DFT results

When KInSb4 [Pnma] (temperature: 300) is calculated with Boltzmann equation in r2SCAN, the r2SCAN BTE lattice thermal conductivity at 300 K, averaged over x, y and z is 1.17 W m⁻¹ K⁻¹, the minimum over directions of the lattice thermal conductivity κ_l at 300 K from r2SCAN Boltzmann transport is 0.52 W m⁻¹ K⁻¹, the ratio of maximum to minimum directional lattice thermal conductivity at 300 K from the Boltzmann transport equation with the r2SCAN functional is 4.72, the r2SCAN BTE mode-averaged phonon linewidth normalized by frequency at 300 K is 1.99 % and the ratio of coherence conductivity κ_c to total lattice thermal conductivity κ_L at 300 K (BTE with the r2SCAN functional) is 6.73 %.
When K2TlAsTe3 [P213] (temperature: 300) is calculated with Boltzmann equation in r2SCAN+rVV10, the r2SCAN BTE lattice thermal conductivity at 300 K, averaged over x, y and z is 0.31 W m⁻¹ K⁻¹, the minimum over directions of the lattice thermal conductivity κ_l at 300 K from r2SCAN Boltzmann transport is 0.31 W m⁻¹ K⁻¹, the ratio of maximum to minimum directional lattice thermal conductivity at 300 K from the Boltzmann transport equation with the r2SCAN functional is 1.00, the mean fractional phonon linewidth ⟨Γ/ω⟩ at T = 300 K from vdW-corrected r²SCAN is 4.7 % and the wave-like tunneling fraction of the lattice thermal conductivity at 300 K from r2SCAN with van der Waals corrections is 33 %.
We ran Boltzmann equation in r2SCAN on orthorhombic Cu₂SiTe₃ [Cmc2₁] (temperature: 300) and found that its r2SCAN BTE lattice thermal conductivity at 300 K, averaged over x, y and z is 6.76 W m⁻¹ K⁻¹, its minimum over directions of the lattice thermal conductivity κ_l at 300 K from r2SCAN Boltzmann transport is 6.43 W m⁻¹ K⁻¹, its ratio of maximum to minimum directional lattice thermal conductivity at 300 K from the Boltzmann transport equation with the r2SCAN functional is 1.09, its r2SCAN BTE mode-averaged phonon linewidth normalized by frequency at 300 K is 1.19 % and its ratio of coherence conductivity κ_c to total lattice thermal conductivity κ_L at 300 K (BTE with the r2SCAN functional) is 1.20 %.
We ran Boltzmann equation in r2SCAN+rVV10 on orthorhombic Cs₂Se₄W [Pnma] (temperature: 300) and found that its r2SCAN BTE lattice thermal conductivity at 300 K, averaged over x, y and z is 0.34 W m⁻¹ K⁻¹, its minimum over directions of the lattice thermal conductivity κ_l at 300 K from r2SCAN Boltzmann transport is 0.28 W m⁻¹ K⁻¹, its ratio of maximum to minimum directional lattice thermal conductivity at 300 K from the Boltzmann transport equation with the r2SCAN functional is 1.64, its mean fractional phonon linewidth ⟨Γ/ω⟩ at T = 300 K from vdW-corrected r²SCAN is 4.9 % and its wave-like tunneling fraction of the lattice thermal conductivity at 300 K from r2SCAN with van der Waals corrections is 27 %.